trigonal Cs24Pr8GaSb15O48 [P3m1, trigonal] | HSE06 hybrid DFT (remark: 4f levels left out) | computed band gap 3.88 eV
Ni2Ge3O8 [C2/m] | r²SCAN+U | formation energy -1.66 eV per atom
2H-WSe2, substitutional arsenic impurity at the selenium site (As_{Se}) | the study of a defect (r²SCAN+rVV10, against HSE06's band edges) | defect's formation energy in mid-gap, under the growth that favours it 0.25 eV
monoclinic HfTiC [C2/m, monoclinic] | DFT (PBEsol) | density 9.05 g/cm³ | energy above competing phases 62 meV/atom | states at Fermi level 0.63 per eV per atom
tetragonal Sc5ZrCo4 [P4/mmm, tetragonal] | r2SCAN meta-GGA | bulk modulus 86 GPa
cubic Hf3CS3 [I4132, cubic] | r2SCAN meta-GGA | formation energy -1.62 eV per atom
tetragonal Nb5Cu4Si4 [I4/m, tetragonal] | DFT-LDA | magnetic moment 0.00 μB per atom
hexagonal TmZr3 [P63/mmc, hexagonal] | r2SCAN meta-GGA | volume 24.7 Å³ per atom
Sr16Co7ScNb8O48 [Fm-3m] | HSE06 hybrid DFT | density 5.93 g/cm³ | energy above competing phases 6 meV/atom
rhombohedral Ac6PuO12 [R-3, rhombohedral] | r2SCAN meta-GGA | density 8.62 g/cm³ | energy above competing phases -22 meV/atom | cohesive energy 6.60 eV/atom
tetragonal Cu2InBSe4 [I-4, tetragonal] | r²SCANh | computed least direct gap 1.66 eV | computed band gap with spin-orbit coupling 1.59 eV | density 5.75 g/cm³ | energy above competing phases 28 meV/atom
chalcopyrite CuInSe2 | r2SCAN meta-GGA | energy of the cheapest swap of two unlike atoms 0.78 eV
rhombohedral Bi2Se3 [R-3m, rhombohedral], substitutional chlorine impurity at the selenium site (Cl_{Se}) | a hydrogen-like model (on r²SCAN+rVV10's band mass) (remark: a hydrogen-like estimate) | defect's donor level by HSE06, below the conduction-band bottom 0.00 eV | defect's deepest level by HSE06, from the nearer band edge 0.00 eV
tetragonal Ag2HgGeTe4 [I-4, tetragonal] | r²SCANh | computed least direct gap 0.60 eV | density 6.45 g/cm³ | energy above competing phases -13 meV/atom
hexagonal CsTbS2 [P63/mmc, hexagonal] | r²SCAN, averaged at 300 K, over all directions | mean hole mass 1.28 mₑ
tetragonal TaNb2O6 [P42/mnm, tetragonal], (110) face | DFT (PBEsol) | surface energy 1.09 J/m²
MoAl31Sb8As24 [Cm] | HSE06 hybrid DFT | computed band gap 0.72 eV
Pd2Au [I4/mmm] | r2SCAN meta-GGA | shear modulus 39 GPa | Young's modulus 108 GPa
tetragonal Ta2Co [I4/mcm, tetragonal] | r2SCAN meta-GGA | formation energy -0.18 eV per atom
tetragonal TaRh5Ga4 [P4/mmm, tetragonal] | r2SCAN meta-GGA | volume 13.9 Å³ per atom
chalcopyrite BeSnAs2 [I-42d], gap: HSE06, wavelength: 589, thickness: 500 | r2SCAN meta-GGA | computed Kane energy of the transition across the least direct gap 0.00 eV
rhombohedral MgSc2Te4 [R-3m, rhombohedral] | r²SCAN+rVV10 | formation energy -1.26 eV per atom
K3Cu3P2 [R-3m] | HSE06 hybrid DFT | computed band gap 2.09 eV
Ti2NbO6 [P-31m], compare: mixture | RPBE | volume in RPBE 11.10 Å³ per atom | formation energy in RPBE -2.634 eV per atom | largest moment on an atom in RPBE 0.24 μB
Zn2GeSiP4 [I-4] | HSE06 with spin-orbit coupling where it matters, at 300 K | density-of-states mass of the holes in HSE06 0.58 mₑ
monoclinic Ag2CdGeTe2Se2 [C2, monoclinic], (100) face | r²SCAN+rVV10 | semilocal ionisation energy 4.93 eV | semilocal electron affinity 4.55 eV
Ir2Ga [Pnma] | r²SCANh | magnetic moment 0.00 μB per atom
monoclinic Dy6C3S2 [C2/m, monoclinic] | r2SCAN meta-GGA (remark: 4f moments left out; the magnetic order is undecided) | largest atomic moment 0.02 μB | magnetisation 0.05 T | size of the spin polarisation at Fermi level 31 %
triclinic Ag24FeSb7O32 [P1, triclinic] | r2SCAN meta-GGA | volume 13.7 Å³ per atom
monoclinic Mg2IrGe2 [C2/m, monoclinic], (11-2) face | r2SCAN meta-GGA | work function 4.19 eV
rhombohedral Sr2Mg7 [R-3m, rhombohedral], (0001) face | r2SCAN meta-GGA | surface energy 0.67 J/m²
monoclinic AgNpO4 [P21/c, monoclinic] | r2SCAN meta-GGA | volume 14.9 Å³ per atom